Simulation summary

A rhenium interstitial in ReAl₆ [#63] (Re-Al dumbbell on Al site, lowest-energy form found) was studied in r²SCAN, where its relaxation volume in a 112-site supercell equals 9.6 Å^3.
polar orthorhombic (Pca21) ZrO2 with Lu on 6.25% of the cation sites and Nb on 6.25% of the cation sites (stress-free, one quasi-random Zr28Lu2Nb2O64 cell, uniform polarization reversal through the tetragonal structure) was studied in GGA-PBEsol (remark: the same calculation in r2SCAN+rVV10 missed its lab check; real films switch at far lower fields), where its intrinsic coercive field from the maximum slope of the switching path, forward equals 10.1 MV/cm and its theoretical intrinsic coercivity from the steepest slope of the polarization-reversal path, backward equals 9.8 MV/cm.
The etch step (*O)3SiH + HF(g) + HF(g) → (*O)3SiF + HF(g) + H2(g) (HF replacing H, with a second HF as the proton's relay) on α-cristobalite SiO2(101) with 4.9 Si-H per nm² (1.63 nm² slab model) was studied in rev-vdW-DF2//r²SCAN+rVV10 (remark: not checked against measurements), where its energy change on co-adsorbing the two unreacted molecules (negative means bound) equals -0.70 eV, its ΔE_rxn with reactants and products at infinite separation equals -1.37 eV, its reaction energy from separated reactants to adsorbed products equals -1.67 eV and its desorption energy E_des of both gas-phase products equals 0.30 eV.
2H-WS₂ (P63/mmc) doped on the S site to Cl/(Cl + S) = 6.25% (2.3×10²¹ cm⁻³) (bulk layered structure, periodically repeated neutral impurities, r2SCAN+rVV10 lattice of the pure host, spin-orbit coupling not included) was studied in HSE06 on r²SCAN+rVV10 geometries (remark: this method missed its lab check; the sampled k-points may miss some valleys), where its optical effective mass for the same electron doping modelled by a uniform neutralising background instead of dopants equals 0.582 m_0 and its unscreened Drude plasma energy with the dopants replaced by jellium at the same free-electron density equals 2.33 eV.
Within r²SCAN+rVV10//rev-vdW-DF2, the reaction AlH3Cl* + ScCl2* → AlH2Cl* + ScHCl2* on Al/Sc-terminated Al3Sc(111) (remark: this method puts whole depositions too far uphill) is found to have a surface reaction energy ΔE, each adsorbate in its own cell of -0.43 eV.
Within HSE06, a missing silicon atom near the interface of pseudomorphic Si₀.₅Ge₀.₅ on Si(001) (2.0 Å from interface 1 into the Si, bonded to 4 Si atoms) (remark: one site in one model) is found to have an integrated spin density in charge state -1 of 1 μB, a shortest Si···Si separation across the vacancy, charge state -1 of 2.79 angstrom and a largest Hirshfeld atomic magnetic moment, on Si, in charge state -1 of 0.25 μB.
the molecular O₂ interstitial defect in a-In₂O₃ (next to a cavity, relaxed structure at charge 0: triplet O₂ bound to In through one O at 2.50 Å, second O not metal-bound, EF at CBM, vs. O₂(g)) was studied in DD-PBE0 (remark: a learned potential made the glass; not checked against measurements, and a related check on crystals missed; without dispersion; one site in one model; includes a lasting rearrangement of the glass), where its defect formation energy, q = -2 equals -0.44 eV.
the Cl⁻ + GeCl₃·py channel in gas-phase DEA to the pyridine adduct GeCl₄·py (py: pyridine) was studied in r²SCAN-D4//ωB97X-D3(BJ) (remark: not checked against measurements), where its thermodynamic energy threshold E_thr at 0 K equals -0.37 eV.
Within r²SCAN on r²SCAN+rVV10 geometries, intact adsorbed W(CO)6 on hydroxylated (-111) face of monoclinic-phase HfO₂ bearing 2.3 terminal and 2.3 bridging OH groups per square nanometer (surface coverage 0.76 nm⁻²) (remark: a bond of the surface opens) is found to have an adsorbate-induced vacuum level shift relative to the adsorbate-free surface of 0.36 eV.
Within optB88-vdW//r²SCAN+rVV10, the reaction Ta(NMe2)5 → C10H29N5Ta* + H* (by C-H scission; Ta(NMe2)5 = pentakis(dimethylamido)tantalum) at a full inhibitor layer of butanethiol (bound by BuSH → C4H9S* + ½ H2; 6.1 per nm²) on pristine Cu(111) (slab cell with a surface area of 1.48 nm²) (remark: not checked against measurements; a surface atom is drawn up, over an unknown barrier; from a constrained structure, not a true saddle) is found to have an ETS relative to the separated reactants of 4.14 eV, a reaction barrier from the adsorbed state of 4.88 eV and a ΔETS, inhibited minus uninhibited surface, each at its best site of 4.73 eV.
Within ωB97M-V//r²SCAN+rVV10 with a CCSD(T) cluster correction, the reaction Ge2H6(g) + H* → GeH3* + GeH4(g) (exchange with a surface group; the molecule's Ge atom gives one of its own H atoms to the leaving group, and takes the surface's) at a surface Ge atom on Ge(110) surface covered with adsorbed hydrogen (lateral cell area of 1.36 nm²) (remark: not checked against measurements) is found to have an energy barrier measured from the adsorbed state of 1.67 eV, an ETS relative to separated reactants of 1.35 eV, an activation energy of the reverse reaction starting from the adsorbed products of 1.81 eV and a maximum uphill energy along the full pathway through desorption, from any state to any later one of 1.67 eV.
The reaction Mo(CO)6 → Mo(CO)5* + CO at a full inhibitor layer of butanoic acid (bound by nPrCOOH + NH2* → C4H7O2* + NH3; 4.3 per nm²), less one molecule per cell, on amorphous Si3N4 with 4.3 NH2 and 4.3 NH per nm² (1.16 nm² cell) was studied in r²SCAN+rVV10 (remark: not checked against measurements; its edge-sharing tetrahedra may be unusually reactive; one patch of a glass that a learned potential made; the separated products may be too high; the slab has a lower form), where its reaction energy between isolated reactants and isolated products equals 0.86 eV.
Within r²SCAN, vacancy-compensated Bi-doped Hf₀.₅Zr₀.₅O₂ (monoclinic, P21/c) with 18.8% Bi on cation sites and 4.69% vacancies on O sites (stress-free, Hf₁₃Zr₁₃Bi₆O₆₁ SQS supercell, one configuration) (remark: not checked against measurements) is found to have a total energy relative to the ferroelectric orthorhombic phase (Pca21) of 5.2 meV per formula unit.
the gas-phase reaction [Mo(OEt)4]2 → 2 Mo(OEt)4 was studied in ωB97M-V//PBE0-D3(BJ) (remark: not checked against measurements; a ground state's spin is unsure), where its ΔH_298K of dissociation equals 203.4 kJ/mol, its ΔG_rxn at 298 K and 1 bar equals 132 kJ/mol, its ΔG_rxn at 500 K and 1 bar equals 82 kJ/mol and its ΔG_rxn at 700 K and 1 bar equals 34 kJ/mol.
an isolated pair of neutral F and Ge atoms (lowest electronic state found, relative to the separate atoms) was studied in scalar-relativistic r²SCAN (remark: not checked against measurements), where its interaction energy at a separation of 0.45 Å equals 783.5 eV, its interaction energy at a separation of 0.5 Å equals 572.2 eV, its interaction energy at a separation of 0.6 Å equals 324.7 eV, its interaction energy at a separation of 0.7 Å equals 195.2 eV, its interaction energy at a separation of 0.8 Å equals 117.4 eV and its interaction energy at a separation of 0.9 Å equals 67.02 eV.
Within a collision-limit estimate on CCSD(T)//PBE0-D3(BJ), the gas-phase reaction Si(OMe)3(OSiMe3) → Si(OMe)3 + OSiMe3 (remark: not checked against measurements) is found to have a log10 of the upper-bound first-order rate constant (s⁻¹) in the high-pressure limit at 200 °C of -47.1, a log10 of the upper-bound first-order rate constant (s⁻¹) in the high-pressure limit at 300 °C of -35.4 and a log10 of the upper-bound first-order rate constant (s⁻¹) in the high-pressure limit at 400 °C of -27.1.